Simulation summary

crystal  space group  case  theory  E$_{vac}$ − E$_{VBM}$ [eV]
ordered AlP$_{0.2}$As$_{0.2}$Sb$_{0.6}$  No. 44  (010) surface plane, 8.4 Å slab  vdW-DF2  4.87
Rb3BAs2  C2/c  (110) surface, 13.0 Å film  hybrid DFT (HSE06)  2.98